Calculated properties

Task: estimate the r2SCAN+D4 result for Sr2ThCu2S5 (C2/m).
Answer: atomic volume 22.1 Å3/atom

Q: What does PBEsol give for AgLi3Si2O6 (P21, No. 4)?
A: The atomic volume is 11.0 Å3/atom.